Simulation summary

[r²SCAN+U shifted to the HSE06 gap] Ba2Mn(PO4)2 in P21/c: photon energy hν at the 1 per micron onset of direct absorption = 5.98 eV, calculated optical absorption onset relative to E_g = 0.68 eV, photon energy hν at the 10 per micron onset of direct absorption = 7.38 eV, α at 589 nm (direct transitions only) = 0.00 per μm, photovoltaic efficiency limit of a 0.5 μm film from direct optical transitions = 0.0 %
[r²SCAN shifted to the HSE06 gap] MgGa2S4 in C2/c: photon energy hν at the 1 per micron onset of direct absorption = 3.45 eV, calculated optical absorption onset relative to E_g = 0.24 eV, photon energy hν at the 10 per micron onset of direct absorption = 4.19 eV, α at 589 nm (direct transitions only) = 0.00 per μm, photovoltaic efficiency limit of a 0.5 μm film from direct optical transitions = 1.7 %
[r²SCAN+rVV10 shifted to the HSE06 gap] BeTe in P-3m1: photon energy hν at the 1 per micron onset of direct absorption = 3.93 eV, calculated optical absorption onset relative to E_g = 1.35 eV, photon energy hν at the 10 per micron onset of direct absorption = 4.44 eV, α at 589 nm (direct transitions only) = 0.00 per μm, photovoltaic efficiency limit of a 0.5 μm film from direct optical transitions = 0.2 %
[r²SCAN shifted to the HSE06 gap] BaSr3Ti4O12 in P4/mmm: photon energy hν at the 1 per micron onset of direct absorption = 3.64 eV, calculated optical absorption onset relative to E_g = 0.36 eV, photon energy hν at the 10 per micron onset of direct absorption = 4.00 eV, α at 589 nm (direct transitions only) = 0.00 per μm, photovoltaic efficiency limit of a 0.5 μm film from direct optical transitions = 0.7 %
[r²SCAN+rVV10 shifted to the HSE06 gap] C15H11NO2 in P21: photon energy hν at the 1 per micron onset of direct absorption = 2.83 eV, calculated optical absorption onset relative to E_g = 0.09 eV, photon energy hν at the 10 per micron onset of direct absorption = 3.01 eV, α at 589 nm (direct transitions only) = 0.00 per μm, photovoltaic efficiency limit of a 0.5 μm film from direct optical transitions = 6.0 %
[r²SCAN shifted to the HSE06 gap] GdWN3 in P21/m: photon energy hν at the 1 per micron onset of direct absorption = 2.88 eV, calculated optical absorption onset relative to E_g = 0.12 eV, photon energy hν at the 10 per micron onset of direct absorption = 3.23 eV, α at 589 nm (direct transitions only) = 0.00 per μm, photovoltaic efficiency limit of a 0.5 μm film from direct optical transitions = 5.7 %
[r²SCAN+rVV10 shifted to the HSE06 gap] TlPuCl4 in C2/c: photon energy hν at the 1 per micron onset of direct absorption = 3.47 eV, calculated optical absorption onset relative to E_g = 0.04 eV, photon energy hν at the 10 per micron onset of direct absorption = 5.91 eV, α at 589 nm (direct transitions only) = 0.00 per μm, photovoltaic efficiency limit of a 0.5 μm film from direct optical transitions = 1.0 %
[r²SCAN+U+rVV10 shifted to the HSE06 gap] Pb2MnO2Cl2 in C2/m: photon energy hν at the 1 per micron onset of direct absorption = 3.13 eV, calculated optical absorption onset relative to E_g = 0.28 eV, photon energy hν at the 10 per micron onset of direct absorption = 4.26 eV, α at 589 nm (direct transitions only) = 0.00 per μm, photovoltaic efficiency limit of a 0.5 μm film from direct optical transitions = 3.0 %
[r²SCAN+rVV10 shifted to the HSE06 gap] Li2AtBr in P3m1: photon energy hν at the 1 per micron onset of direct absorption = 4.16 eV, calculated optical absorption onset relative to E_g = 0.06 eV, photon energy hν at the 10 per micron onset of direct absorption = 5.69 eV, α at 589 nm (direct transitions only) = 0.00 per μm, photovoltaic efficiency limit of a 0.5 μm film from direct optical transitions = 0.0 %
[r²SCAN+rVV10 shifted to the HSE06 gap] C16H20Gd2O20S2 in P-1: photon energy hν at the 1 per micron onset of direct absorption = 4.78 eV, calculated optical absorption onset relative to E_g = 0.03 eV, photon energy hν at the 10 per micron onset of direct absorption = 5.09 eV, α at 589 nm (direct transitions only) = 0.00 per μm, photovoltaic efficiency limit of a 0.5 μm film from direct optical transitions = 0.0 %
[r²SCAN shifted to the HSE06 gap] Gd(SeO3)Cl in Pnma: photon energy hν at the 1 per micron onset of direct absorption = 6.16 eV, calculated optical absorption onset relative to E_g = 0.14 eV, photon energy hν at the 10 per micron onset of direct absorption = 6.28 eV, α at 589 nm (direct transitions only) = 0.00 per μm, photovoltaic efficiency limit of a 0.5 μm film from direct optical transitions = 0.0 %
[r²SCAN shifted to the HSE06 gap + SOC] Na3NpO4(OH)2 in Fdd2: photon energy hν at the 1 per micron onset of direct absorption = 3.36 eV, calculated optical absorption onset relative to E_g = 0.14 eV, photon energy hν at the 10 per micron onset of direct absorption = 4.74 eV, α at 589 nm (direct transitions only) = 0.00 per μm, photovoltaic efficiency limit of a 0.5 μm film from direct optical transitions = 1.6 %
[r²SCAN+rVV10 shifted to the HSE06 gap] Rb5I4Br in I4/mmm: photon energy hν at the 1 per micron onset of direct absorption = 4.93 eV, calculated optical absorption onset relative to E_g = 0.05 eV, photon energy hν at the 10 per micron onset of direct absorption = 5.82 eV, α at 589 nm (direct transitions only) = 0.00 per μm, photovoltaic efficiency limit of a 0.5 μm film from direct optical transitions = 0.0 %
[r²SCAN shifted to the HSE06 gap] Ba2CaCuGa2F14 in C2/c: photon energy hν at the 1 per micron onset of direct absorption = 7.61 eV, calculated optical absorption onset relative to E_g = 2.40 eV, photon energy hν at the 10 per micron onset of direct absorption = 8.60 eV, α at 589 nm (direct transitions only) = 0.00 per μm, photovoltaic efficiency limit of a 0.5 μm film from direct optical transitions = 0.0 %
[r²SCAN+rVV10 shifted to the HSE06 gap] KNbH2Cl8 in P-1: photon energy hν at the 1 per micron onset of direct absorption = 3.56 eV, calculated optical absorption onset relative to E_g = 0.09 eV, photon energy hν at the 10 per micron onset of direct absorption = 3.65 eV, α at 589 nm (direct transitions only) = 0.00 per μm, photovoltaic efficiency limit of a 0.5 μm film from direct optical transitions = 1.0 %
[r²SCAN shifted to the HSE06 gap] La2SiO4Se in Pbcm: photon energy hν at the 1 per micron onset of direct absorption = 3.86 eV, calculated optical absorption onset relative to E_g = 0.11 eV, photon energy hν at the 10 per micron onset of direct absorption = 4.01 eV, α at 589 nm (direct transitions only) = 0.00 per μm, photovoltaic efficiency limit of a 0.5 μm film from direct optical transitions = 0.1 %
[r²SCAN shifted to the HSE06 gap] Rb2CN2 in C2/m: photon energy hν at the 1 per micron onset of direct absorption = 4.76 eV, calculated optical absorption onset relative to E_g = 0.59 eV, photon energy hν at the 10 per micron onset of direct absorption = 5.35 eV, α at 589 nm (direct transitions only) = 0.00 per μm, photovoltaic efficiency limit of a 0.5 μm film from direct optical transitions = 0.0 %
[r²SCAN+rVV10 shifted to the HSE06 gap] C12H10Li2O6 in C2/c: photon energy hν at the 1 per micron onset of direct absorption = 3.14 eV, calculated optical absorption onset relative to E_g = 0.00 eV, photon energy hν at the 10 per micron onset of direct absorption = 3.53 eV, α at 589 nm (direct transitions only) = 0.00 per μm, photovoltaic efficiency limit of a 0.5 μm film from direct optical transitions = 3.0 %
[r²SCAN shifted to the HSE06 gap] CaGa2Se2S2 in Cccm: photon energy hν at the 1 per micron onset of direct absorption = 3.99 eV, calculated optical absorption onset relative to E_g = 0.84 eV, photon energy hν at the 10 per micron onset of direct absorption = 4.14 eV, α at 589 nm (direct transitions only) = 0.00 per μm, photovoltaic efficiency limit of a 0.5 μm film from direct optical transitions = 0.0 %
[r²SCAN shifted to the HSE06 gap] Ba3Gd(BO3)3 in R-3: photon energy hν at the 1 per micron onset of direct absorption = 6.55 eV, calculated optical absorption onset relative to E_g = 0.24 eV, photon energy hν at the 10 per micron onset of direct absorption = 7.69 eV, α at 589 nm (direct transitions only) = 0.00 per μm, photovoltaic efficiency limit of a 0.5 μm film from direct optical transitions = 0.0 %
[r²SCAN+rVV10 shifted to the HSE06 gap] BaSr2PbCl8 in Pmmm: photon energy hν at the 1 per micron onset of direct absorption = 5.45 eV, calculated optical absorption onset relative to E_g = 0.02 eV, photon energy hν at the 10 per micron onset of direct absorption = 5.90 eV, α at 589 nm (direct transitions only) = 0.00 per μm, photovoltaic efficiency limit of a 0.5 μm film from direct optical transitions = 0.0 %
[r²SCAN+rVV10 shifted to the HSE06 gap] C14H8Mn2N12W in P-1: photon energy hν at the 1 per micron onset of direct absorption = 3.24 eV, calculated optical absorption onset relative to E_g = 0.16 eV, photon energy hν at the 10 per micron onset of direct absorption = 4.07 eV, α at 589 nm (direct transitions only) = 0.00 per μm, photovoltaic efficiency limit of a 0.5 μm film from direct optical transitions = 2.4 %
[r²SCAN+rVV10 shifted to the HSE06 gap] RbScGeCl6 in P312: photon energy hν at the 1 per micron onset of direct absorption = 4.36 eV, calculated optical absorption onset relative to E_g = 0.02 eV, photon energy hν at the 10 per micron onset of direct absorption = 4.36 eV, α at 589 nm (direct transitions only) = 0.00 per μm, photovoltaic efficiency limit of a 0.5 μm film from direct optical transitions = 0.0 %
[r²SCAN shifted to the HSE06 gap] SrCoOSe in P63mc: photon energy hν at the 1 per micron onset of direct absorption = 3.22 eV, calculated optical absorption onset relative to E_g = 0.02 eV, photon energy hν at the 10 per micron onset of direct absorption = 3.47 eV, α at 589 nm (direct transitions only) = 0.00 per μm, photovoltaic efficiency limit of a 0.5 μm film from direct optical transitions = 2.7 %
[r²SCAN+U shifted to the HSE06 gap] Ce3(BO3)2Cl3 in P63/m: photon energy hν at the 1 per micron onset of direct absorption = 4.60 eV, calculated optical absorption onset relative to E_g = 0.05 eV, photon energy hν at the 10 per micron onset of direct absorption = 6.82 eV, α at 589 nm (direct transitions only) = 0.00 per μm, photovoltaic efficiency limit of a 0.5 μm film from direct optical transitions = 0.0 %
[r²SCAN shifted to the HSE06 gap] RbAu(SO4)2 in P-1: photon energy hν at the 1 per micron onset of direct absorption = 3.79 eV, calculated optical absorption onset relative to E_g = 0.35 eV, photon energy hν at the 10 per micron onset of direct absorption = 3.95 eV, α at 589 nm (direct transitions only) = 0.00 per μm, photovoltaic efficiency limit of a 0.5 μm film from direct optical transitions = 0.4 %
[r²SCAN+rVV10 shifted to the HSE06 gap] Cs2NaBiCl6 in R-3: photon energy hν at the 1 per micron onset of direct absorption = 4.87 eV, calculated optical absorption onset relative to E_g = 0.17 eV, photon energy hν at the 10 per micron onset of direct absorption = 4.98 eV, α at 589 nm (direct transitions only) = 0.00 per μm, photovoltaic efficiency limit of a 0.5 μm film from direct optical transitions = 0.0 %
[r²SCAN shifted to the HSE06 gap] EuClF in P4/nmm: photon energy hν at the 1 per micron onset of direct absorption = 3.25 eV, calculated optical absorption onset relative to E_g = 0.13 eV, photon energy hν at the 10 per micron onset of direct absorption = 4.47 eV, α at 589 nm (direct transitions only) = 0.00 per μm, photovoltaic efficiency limit of a 0.5 μm film from direct optical transitions = 2.4 %
[r²SCAN+rVV10 shifted to the HSE06 gap] C9H7NS2 in P21/c: photon energy hν at the 1 per micron onset of direct absorption = 3.64 eV, calculated optical absorption onset relative to E_g = 0.00 eV, photon energy hν at the 10 per micron onset of direct absorption = 3.69 eV, α at 589 nm (direct transitions only) = 0.00 per μm, photovoltaic efficiency limit of a 0.5 μm film from direct optical transitions = 0.8 %
[r²SCAN shifted to the HSE06 gap] 54R-ZnS in R3m: photon energy hν at the 1 per micron onset of direct absorption = 3.41 eV, calculated optical absorption onset relative to E_g = 0.03 eV, photon energy hν at the 10 per micron onset of direct absorption = 4.60 eV, α at 589 nm (direct transitions only) = 0.00 per μm, photovoltaic efficiency limit of a 0.5 μm film from direct optical transitions = 1.6 %
[r²SCAN+U shifted to the HSE06 gap] Ba3Fe2TiO8 in Ama2: photon energy hν at the 1 per micron onset of direct absorption = 3.34 eV, calculated optical absorption onset relative to E_g = 0.28 eV, photon energy hν at the 10 per micron onset of direct absorption = 3.63 eV, α at 589 nm (direct transitions only) = 0.00 per μm, photovoltaic efficiency limit of a 0.5 μm film from direct optical transitions = 2.0 %
[r²SCAN+rVV10 shifted to the HSE06 gap] CsCaYBr6 in P-31c: photon energy hν at the 1 per micron onset of direct absorption = 5.91 eV, calculated optical absorption onset relative to E_g = 0.02 eV, photon energy hν at the 10 per micron onset of direct absorption = 5.97 eV, α at 589 nm (direct transitions only) = 0.00 per μm, photovoltaic efficiency limit of a 0.5 μm film from direct optical transitions = 0.0 %